Crystal & Space group & Case & Functional & Result \\
\hline
PtIrO4 & Cmmm & - & PBEsol & DOS within ~0.4 eV of EF 0.540 states/eV per atom; highest Γ-point phonon frequency of the simulation cell 764.3 cm^-1 \\
AuAg2Y2Sr & I4mm & - & HISS & DOS within ~0.4 eV of EF 0.557 states/eV per atom \\
cubic rhenium trioxide & - & - & rev-vdW-DF2 & DOS within ~0.4 eV of EF 0.217 states/eV per atom \\
PbFe & Cmmm & - & r2SCAN & DOS within ~0.4 eV of EF 0.552 states/eV per atom; DOS spin polarization near EF -25.41 %; highest Γ-point phonon frequency of the simulation cell 224.6 cm^-1; highest spin moment of any atom 2.872 μB \\
ZnPtPdSc2 & Cm & - & HSE06 & DOS within ~0.4 eV of EF 0.474 states/eV per atom; highest Γ-point phonon frequency of the simulation cell 266.2 cm^-1; ΔE_mix vs. Immm Sc2Pd2Zn and Immm Sc2Pt2Zn -8.129 meV per atom \\
SbAs2P9 & P1 & - & rVV10 & DOS within ~0.4 eV of EF 0.212 states/eV per atom; highest Γ-point phonon frequency of the simulation cell 411.7 cm^-1; ΔE_mix vs. Pm AsP3 and Pm SbP3 4.586 meV per atom \\
AuAgY2Te & Amm2 & - & AM05 & DOS within ~0.4 eV of EF 0.868 states/eV per atom \\
B3Al3P2Sb4 & P3m1 & - & HSE06 & DOS within ~0.4 eV of EF 0.267 states/eV per atom \\
PtPdRu2O8 & Immm & - & PBEsol & DOS within ~0.4 eV of EF 0.603 states/eV per atom \\
NiCoTi & Imma & - & vdW-DF-cx & DOS within ~0.4 eV of EF 1.420 states/eV per atom; DOS spin polarization near EF -11.87 %; highest spin moment of any atom 0.482 μB \\
Sc2Ni8AlIn & Immm & - & optB86b-vdW & DOS within ~0.4 eV of EF 0.754 states/eV per atom \\
Nb2TaC2 & C2/m & - & HSE06 & DOS within ~0.4 eV of EF 0.304 states/eV per atom \\
Pd3Ni3Ti2 & C222 & - & HISS & DOS within ~0.4 eV of EF 0.347 states/eV per atom; highest Γ-point phonon frequency of the simulation cell 261.5 cm^-1 \\
Sn2TeS2 & C2/m & - & LDA & DOS within ~0.4 eV of EF 0.376 states/eV per atom; highest Γ-point phonon frequency of the simulation cell 254.2 cm^-1 \\
HgCd3Sb4As4 & R3m & +4.5% isotropic strain within the (0001) plane & HSE06 & DOS within ~0.4 eV of EF 0.305 states/eV per atom; average in-plane stress (σxx + σyy)/2 (tensile > 0) 2.360 GPa \\
FrRbSe4 & C2/m & - & AM05+SOC & DOS within ~0.4 eV of EF 0.436 states/eV per atom \\
Al5InN4Sb2 & R3 & - & rev-vdW-DF2 & DOS within ~0.4 eV of EF 0.077 states/eV per atom \\
Co4Zr3Ge4 & Immm & - & r2SCAN+rVV10 & DOS within ~0.4 eV of EF 0.673 states/eV per atom \\
In2Ag & Fm-3m & - & r2SCAN+rVV10 & DOS within ~0.4 eV of EF 0.362 states/eV per atom \\
Al2AgCo2 & C2/m & - & PBEsol+SOC & DOS within ~0.4 eV of EF 0.814 states/eV per atom; highest spin moment of any atom 1.285 μB; largest absolute orbital contribution to an atom's magnetic moment 0.053 μB \\
Pd9CdIn2 & P-3m1 & - & HSE06 & DOS within ~0.4 eV of EF 0.575 states/eV per atom \\
BaPdGe3 & Fmm2 & - & WC & DOS within ~0.4 eV of EF 0.342 states/eV per atom \\
AgCd3Ta6 & Amm2 & - & HSE06 & DOS within ~0.4 eV of EF 0.395 states/eV per atom \\
Ir2ZrHfCa & I-4m2 & - & MS1 & DOS within ~0.4 eV of EF 0.606 states/eV per atom; ΔE_mix vs. I4/mmm CaHf2Ir2 and I4/mmm CaZr2Ir2 2.118 meV per atom \\